First-principles data

formula	system	method	remark	distortion energy of the surface on adsorption [eV]	molecular deformation energy on adsorption [eV]	adsorbate-surface interaction energy E_int at the adsorbed geometry [eV]	nonlocal correlation contribution to the adsorption energy (dispersion) [eV]
RuCp2 adsorbed on zinc-blende ZnS(110), with one H2S for each top Zn, a third of them split into SH and H	coverage 0.82 per nm², intact	r²SCAN+rVV10	the surface is metastable, as it has a lower form	0.03	0.03	-0.78	-0.42